DFT results

When La2SnCl2 (R-3m) is calculated with PET-OMat-S+D3(BJ) (machine-learned potential), the volume per atom is 31.8 Å³ per atom.
When the Cu-Al compound Cu2Al3 (P-3m1) (+0.8% uniaxial strain along [1-100]) is calculated with DFT (r2SCAN), the volume per atom is 14.6 Å³ per atom.
We ran DFT (r2SCAN) on Zr3TiC2Sn2 (P3m1) (+3.6% uniaxial strain along [11-20]) and found that its volume per atom is 17.6 Å³ per atom.
When Zr3As4 (I-43d) (-2.4% uniaxial strain along [001]) is calculated with DFT (r2SCAN), the volume per atom is 19.2 Å³ per atom.
When SnZn5S2Se4 (C2/m) is calculated with PET-MAD-S 1.6 (machine-learned potential), the volume per atom is 20.8 Å³ per atom.
When the Mg-Pd-Cd compound MgPd5Cd2 (I4/mmm) is calculated with GAM (remark: doubtful: it relaxed to a cell whose proportions differ from the given one's by over 8%), the volume per atom is 17.4 Å³ per atom.
We ran DFT (r2SCAN) on Hf4NbN4 (hafnium niobium nitride) (I4/m) and found that its volume per atom is 12.5 Å³ per atom.
When SrCaNb2O6 (strontium calcium niobium oxide) (Pmn2_1) is calculated with DFT-PBEsol, the volume per atom is 12.5 Å³ per atom.